Calculated properties

Formula & Space group & Method & Formation energy [eV per atom] \\
\hline
K5AuO2Br2 & Pbam & r2SCAN+rVV10 & -1.5 \\
(C12H10O4N2)Cl2 & C2, #5 & r2SCAN+rVV10 & -0.4 \\